{"formula": "Ga23Si2As12P11(11-23) slab", "sg": "P3m1", "xc": "DFT (r2SCAN)", "remark": "may be polar", "γ_surf [J/m²]": 1.0}
{"formula": "AlSi3AsSe6(0001) slab", "sg": "R3m", "xc": "r2SCAN+rVV10", "remark": "may be polar", "γ_surf [J/m²]": 0.3}
{"formula": "Sr2Cu2ZrSe5 (strontium copper zirconium selenide)", "sg": "C2/m", "xc": "hybrid DFT (HSE06)", "average volume per atom [Å³ per atom]": 24}
{"formula": "Rb5Mn2O8(O2)2", "sg": "P-1", "xc": "DFT (r2SCAN)", "maximum on-site magnetic moment [Bohr magnetons]": 0.74, "saturation magnetic polarisation J_s [T]": 0.00, "energetic preference for ferromagnetism over the lowest-lying alternative ordering [meV per magnetic atom]": -1}
{"formula": "In29Ir3O48", "sg": "R-3", "xc": "hybrid DFT (HSE06)", "formation enthalpy [eV atom⁻¹]": -1.5}
{"formula": "CsCdZn3Ga3Al2Te3Se9", "sg": "P1", "xc": "r2SCAN+rVV10", "bulk modulus [GPa]": 37}
{"formula": "SbO2(OH)·H2O", "sg": "P2_1", "xc": "r2SCAN+rVV10", "density [g/cm3]": 4.66, "cohesive energy (E_coh) [eV atom⁻¹]": 3.91}
{"formula": "Na4Mg2Sn6B9N9Se16", "sg": "P-6m2", "xc": "r2SCAN+rVV10", "formation enthalpy [eV atom⁻¹]": -1.0}